DFT results

Task: estimate the BLYP result for Pb2MgZnTe4 (space group Pmmm, #47) (remark: doubtful: it includes the strain energy of another functional's geometry).
Answer: formation energy from the elements -0.36 eV atom⁻¹

Task: estimate the CAM-B3LYP+SOC result for SnHg3S4 (space group P-43m, #215) (+2% biaxial strain parallel to (001), zero out-of-plane strain).
Answer: theoretical Eg (direct) 4.100 eV

Q: What does DFT-r2SCAN give for TiVN2 (space group R-3m, #166) (uniaxially strained by -1.2% along [11-20])?
A: The mean atomic volume is 9.0 Å^3/atom.

Q: What does PET-OMat-S (machine-learned potential) give for MgCd3STe3 (space group R3m, #160)?
A: The elastic stiffness coefficient c44 is 11.52 GPa, the Poisson's ratio (Voigt–Reuss–Hill average) is 0.338, the longitudinal sound speed in the polycrystalline material is 3.372 km/s, the isotropic aggregate VS is 1.667 km/s and the Debye temperature from elastic constants is 173.3 K.

Q: What does PET-OMat-S (machine-learned potential) give for Zr4V5 (space group I4/mmm, #139)?
A: The formation energy from the elements is 0.15 eV atom⁻¹.

Task: estimate the r2SCAN+D3(BJ) result for HSbSe2 (space group C2/m).
Answer: average distance from the Se site to its first coordination shell 2.019 Å

Task: estimate the DFT-PBEsol result for Ti4Mn3Ru (space group Pmmm, #47) ((001) plane strained biaxially by -1.6%).
Answer: net spin moment 0.18 μB/atom

Q: What does DFT-r2SCAN give for In2PbFeCl6 (space group R-3, #148)?
A: The formation energy from the elements is -1.07 eV atom⁻¹.